compound	space group	method	pressure coefficient of the band gap dE_g/dP [meV/GPa]	computed V(dE_g/dV) [eV]	computed volume deformation potential of the minimum direct band gap [eV]	B [GPa]
BaMgPF	P4/nmm, #129	r2SCAN	7.7	-0.40	-0.40	51.3